Calculations on gaseous Cr(CO)4(NCMe) (name: (acetonitrile)tetracarbonylchromium) with ωB97M-V//ωB97X-D3(BJ) yield an energy change of the anion on optimisation from the neutral geometry to a rearranged minimum of -0.36 eV.

With LDA, we obtain for GaN in the flat-layer P6_3/mmc-type hexagonal structure (planarity imposed), with Ca on 16.7% and Si on 16.7% of cation sites (in-plane cell vectors of the wurtzite phase's (0001) plane scaled by -2% biaxial strain, one special quasi-random Ga32Ca8Si8N48 cell) (remark: the same calculation in HSE06 missed its lab check) a calculated bandgap (counting any defect levels) of 0.91 eV.

With rev-vdW-DF2, we obtain for Ir(100) slab with a NH2 adsorbate layer (1.19 nm² surface supercell) a work function at a coverage of 6.7 per nm² of 2.93 eV, a q_Bader per adsorbate (average, 6.7 nm⁻²) of -0.28 e, a work function at a coverage of 7.6 per nm² of 2.69 eV, a q_Bader per adsorbate (average, 7.6 nm⁻²) of -0.30 e, a work function at a coverage of 8.4 per nm² of 3.03 eV and a q_Bader per adsorbate (average, 8.4 nm⁻²) of -0.30 e.

Calculations on Al3Sc (L12, Cu3Au structure type), Σ5 (310)[001] symmetric tilt GB, Co on Al site (solute swapped for an Al atom 1.8 Å from the plane of the boundary, one per 1.06 nm² of boundary area) with r²SCAN (remark: not checked against measurements) yield an energy of the segregated solute minus that of the solute on a substitutional site in bulk Al3Sc of -0.26 eV.

Calculations on NbF5 on NbSi2(10-12) with Si termination and an Nb precoverage of 16.9 per nm² (1.53 nm² surface supercell) with optB88-vdW//rev-vdW-DF2 (remark: the same calculation in rev-vdW-DF2 missed its lab check on clean surfaces; the surface itself rearranges; an adsorbed state may be short-lived; it may split as it lands; a ligand has nearly left the adsorbed molecule; the layer has a lower arrangement that the search missed; the layer is metastable) yield a shift in adsorption energy vs. the clean surface (positive if weaker) of -4.43 eV.

Calculations on the ligand transfer F* + AlCl3 → Cl* + AlFCl2, which hands Cl to a top Hf atom (originally bonded to 5 F and 3 O) on fluorinated (-111) surface of monoclinic HfO2 with 18.3 F atoms per nm² (surface unit cell of 1.31 nm²) with r²SCAN+rVV10 (remark: not checked against measurements; other bonds change too; the starting site has a lower form; the surface is metastable, as it has a lower form) yield a reaction energy from the most strongly bound state found to the separated products of 2.00 eV.

With ωB97M-V/SMD//B3LYP-D4, we obtain for the aqueous oxidation of the Si-Si bond of SiH-Si under the dimer of a nine-atom cage cut from Si(100) and capped with H (a cluster model of silicon) by peracetic acid (3 extra explicit H2O, [etchant] = 1 M, one-step oxidation, not the lowest path found) (remark: this method missed its lab check) a ΔG‡(25 °C, largest rise from reactants or any earlier minimum) of 112.8 kJ mol⁻¹.

With DD-PBE0 on HSE06 geometries, we obtain for interstitial vanadium next to Au on a lattice site in elemental silicon-I (charge +2, spin 1, about C2v symmetry, nucleus: Au with 4 Si at 2.42 to 2.48 Å and 1 V at 2.75 Å, part of the defect, 2.75 Å from the atom with the most spin) (remark: transition-metal guests' couplings missed their lab check) an isotropic part of the ¹⁹⁷Au hyperfine tensor of 1.52 MHz and a ¹⁹⁷Au anisotropic hyperfine coupling b (A∥ = a + 2b) of -2.80 MHz.

With LAK on r²SCAN geometries, we obtain for an O atom (bonded to 2 In and 1 Zn at 1.94 to 2.17 Å) in amorphous phase of In-Ga-Zn-O with 2:1:1 cation stoichiometry (quenched structure 8, no defects) (remark: such values missed their lab check; a learned potential made the glass) a ¹⁷O quadrupole coupling constant (C_Q) of 4.15 MHz.

Calculations on K on Sn's site next to interstitial H in α-SnO in P4/nmm (charge 0, C1 but nearly Cs symmetry, local vibrational mode: the 3rd highest of 3, a bend or wag of H across its bond to O) with RPBE at r²SCAN's lattice (remark: the structure may be metastable in r2SCAN) yield a wave number within the harmonic approximation of 752 cm^-1.

With optB88-vdW//rev-vdW-DF2, we obtain for the reaction AlClI* → AlI* + Cl* on Al/Cu-terminated θ-CuAl2(101) (remark: the same calculation in rev-vdW-DF2 missed its lab check; the surface itself rearranges) an ETS − EIS, with the adsorbed reactant as initial state of 0.41 eV.

Calculations on the reaction Si-C + H2S → Si-SH + H-C of one molecule with one Si-C bond in hydrogenated amorphous silicon carbide (SiC:H) with 42% H (modelled as Si40C44H60) (at one 1.9 Å bond picked for a low transition state, with the attacked Si bonded to 4 C, and the leaving C to 4 Si at angles of 86°, 121° and 122° to the bond, in the product) with r²SCAN+rVV10 (remark: the glass is a bond-switching model) yield a Si–C distance (attacked atom to leaving atom) of 2.60 Å, a d(Si–S) between the attacked atom and the S from the molecule of 2.32 Å, a distance between the S of the molecule and the transferred H of 2.10 Å and an interatomic distance between the departing C and the migrating H of 1.09 Å.